DFT results

With r²SCAN+rVV10, we obtain for an O dangling bond (backed by one Si) with F in place of the O near the interface of amorphous SiO2 on monolayer MoS2 (1.5 Å into the amorphous SiO2 from interface 1) (remark: one site in one model; not checked against measurements) a passivation reaction energy (negative if exothermic) exchanging atoms with F2 molecules and O2 molecules (Fermi level at mid-gap of monolayer MoS2) of -2.53 eV.